Compound	Space group	Functional	Result
AlCuNbNi	P6₃mc, hexagonal	r2SCAN+rVV10	near-Fermi-level density of states (DOS, window half-width ≈ 0.2 eV) 0.478 states/eV per atom
AlGaRh₄Sn₂	Pmmm, orthorhombic	DFT-r2SCAN	near-Fermi-level density of states (DOS, window half-width ≈ 0.2 eV) 0.353 states/eV per atom; shear modulus (VRH average) 58.64 GPa; modulus of elasticity (Hill average) 159.1 GPa; isotropic Poisson ratio (VRH) 0.357; longitudinal sound speed in the polycrystalline material 5.085 km s⁻¹; polycrystalline shear wave velocity 2.401 km s⁻¹